1. chlorine-passivated Si(111) surface with one Cl per outermost Si atom, surface Si atom (bonded to 3 Si, and to F of the adsorbate; 2.1 Å below the adsorbate-free surface's top heavy atom) beside reacted ClF3 (split into Cl (on Si), 2 × F (on Si) and Cl2FSi (with Cl2Si from the slab, with no bond to the surface)), surface concentration Γ = 0.87 nm⁻²: r2SCAN ΔSCF on r2SCAN+rVV10 geometries (remark: other products may be lower) Si 2p3/2 core-level binding energy (CLBE, from the surface's pre-adsorption vacuum level, aligned to one measured peak) 105.97 eV, EB(Si 2p3/2) − EB(substrate Si 2p3/2) 0.90 eV, initial-state part of BE(Si 2p3/2) − BE(substrate Si 2p3/2) 0.49 eV, final-state term of ΔEB(Si 2p3/2) relative to the substrate peak 0.41 eV